1. nitrogen vacancy near the Al2O3/Al0.25Ga0.75N(0001) interface, 6.1 Å into the Al0.25Ga0.75N from interface 2, the N face, (000-1), of Al0.25Ga0.75N against Al2O3, total charge +2, reaction: H in the N vacancy → the vacancy + H on a nearby anion: HISS (remark: one path at one site in one model; not checked against measurements) forward barrier height 2.55 eV
2. an O vacancy near the interface of amorphous HfO2 on amorphous InGaZnO4, 6.3 Å into the amorphous InGaZnO4 from interface 1, total charge +1, reaction: H in the O vacancy → the vacancy + H on a nearby anion: DFT-HSE06 (remark: one path at one site in one model; not checked against measurements) forward barrier height 1.34 eV, activation energy for the reverse reaction, Ea,r 1.81 eV, total-energy change from initial to final state -0.47 eV
3. O vacancy near the interface of SiO2 on polar 4H-SiC surfaces, 3.1 Å into the amorphous SiO2 from interface 1, the Si face, (0001), of 4H-SiC against SiO2, total charge 0, reaction: Si-Si + H2 → Si-H + H-Si: HISS (remark: one path at one site in one model; not checked against measurements) forward barrier height 1.93 eV, activation energy for the reverse reaction, Ea,r 2.81 eV, total-energy change from initial to final state -0.89 eV
4. near-interface Ga dangling bond with three N back-bonds at Si3N4 on both polar faces of GaN, 0.6 Å into the GaN from interface 1, the Ga face, (0001), of GaN against Si3N4, total charge 0, reaction: Ga-H → bare Ga + H on a nearby anion: RPBE (remark: one path at one site in one model; a route with other bond changes is lower; not checked against measurements) forward barrier height 2.31 eV, activation energy for the reverse reaction, Ea,r 1.27 eV
5. a Si dangling bond (backed by two O and one Si) near the interface of SiO2 on Si(001) (model 2), 0.9 Å into the amorphous SiO2 from interface 1, total charge 0, reaction: Si• + HCl → Si-Cl + H: LC-ωPBE (remark: one path at one site in one model; a route with other bond changes is lower; not checked against measurements) forward barrier height 0.90 eV, activation energy for the reverse reaction, Ea,r 0.79 eV
6. unsaturated Ga bond with As_2O back-bonds near the interface of Al2O3 on cation-terminated In0.5Ga0.5As(001), 0.5 Å into the In0.5Ga0.5As from interface 2, the lower cation-terminated (001) face of In0.5Ga0.5As against Al2O3, total charge 0, reaction: Ga• + HCl → Ga-Cl + H: r2SCAN+rVV10 (remark: one path at one site in one model; the dangling bond's spin starts on another atom; the released atom ends up bonded, not free; not checked against measurements) forward barrier height 0.06 eV
7. O vacancy near the amorphous Al2O3/amorphous InGaZn4O7 interface, 1.4 Å into the amorphous InGaZn4O7 from interface 2, total charge 0, reaction: the O vacancy + H2 → 2 H on its cations: DFT-r2SCAN (remark: one path at one site in one model; the reactants have a lower arrangement; not checked against measurements) forward barrier height 0.53 eV, total-energy change from initial to final state -0.69 eV
8. Si dangling bond back-bonded to three Si atoms near the HfSiO4/Si(001) interface, 0.6 Å into the Si from interface 1, the upper (001) face of Si against HfSiO4, total charge 0, reaction: Si• + H2 → Si-H + H: r2SCAN+rVV10 (remark: one path at one site in one model; the released atom ends up bonded, not free; the same calculation in HSE06 missed its lab check) forward barrier height 1.04 eV
9. N dangling bond (backed by two Si) near the interface of Si4O5N2 on Si(001), 4.6 Å into the amorphous Si4O5N2 from interface 2, total charge 0, reaction: N-H + H′2 → N-H′ + HH′: r2SCAN+rVV10 (remark: one path at one site in one model; the reactants have a lower arrangement; not checked against measurements) forward barrier height 3.06 eV, total-energy change from initial to final state 0.00 eV
10. regular O atom near the interface of amorphous Al2O3 on β-Ga2O3(-201), 3.4 Å into the amorphous Al2O3 from interface 2, total charge +1, reaction: O-H → H on another O, sought towards the channel's middle: DFT-HSE06 (remark: one path at one site in one model; not checked against measurements) forward barrier height 0.57 eV
11. regular O atom near the a-Al2O3/a-In3GaZn2O8 interface, 4.2 Å into the amorphous In3GaZn2O8 from interface 2, total charge +1, reaction: O-H → H on another O, sought towards the channel's middle: DFT-r2SCAN (remark: one path at one site in one model; not checked against measurements) forward barrier height 0.21 eV
12. Si dangling bond (back-bonded to two Ge and one O) near the HfO2/SiO2/Si0.75Ge0.25(001) interface with Si0.75Ge0.25 strained to Si, 0.4 Å into the Si0.75Ge0.25 from interface 4, the lower (001) face of Si0.75Ge0.25 against SiO2, total charge 0, reaction: Si• + HCl → Si-Cl + H: r2SCAN+rVV10 (remark: one path at one site in one model; the released atom ends up bonded, not free; not checked against measurements) forward barrier height 0.84 eV
13. Si dangling-bond defect (nearest neighbors: two O, one Si) near the Si0.75Ge0.25(110)/SiO2 interface with the Si0.75Ge0.25 epitaxially strained to Si, 1.4 Å into the amorphous SiO2 from interface 1, total charge 0, reaction: Si-H + H′2 → Si-H′ + HH′: DFT-r2SCAN (remark: one path at one site in one model; the same calculation in HSE06 missed its lab check) forward barrier height 1.93 eV, activation energy for the reverse reaction, Ea,r 2.37 eV, total-energy change from initial to final state -0.44 eV
14. O vacancy near the amorphous SiO2/amorphous InGaZnO4 interface, 0.3 Å into the amorphous SiO2 from interface 1, total charge +2, reaction: H in the O vacancy + H on a nearby anion → the vacancy + H2: HISS (remark: one path at one site in one model; the H2 is bound to the site; not checked against measurements) forward barrier height 2.05 eV
15. near-interface Si dangling bond with three N back-bonds at Si3N4 on both polar faces of Al0.25Ga0.75N, 1.0 Å into the amorphous Si3N4 from interface 2, the N face, (000-1), of Al0.25Ga0.75N against Si3N4, total charge +1, reaction: Si-H + H on an anion → bare Si + H2: DFT-HSE06 (remark: one path at one site in one model; the bonds that change differ from those named; not checked against measurements) forward barrier height 1.87 eV
16. regular Si-N bond near the interface of Si3N4 on Si(001), 0.5 Å into the Si from interface 1, total charge 0, reaction: Si-N + H2 → Si-H + H-N: RPBE (remark: one path at one site in one model; not checked against measurements) forward barrier height 1.41 eV, activation energy for the reverse reaction, Ea,r 1.34 eV, total-energy change from initial to final state 0.07 eV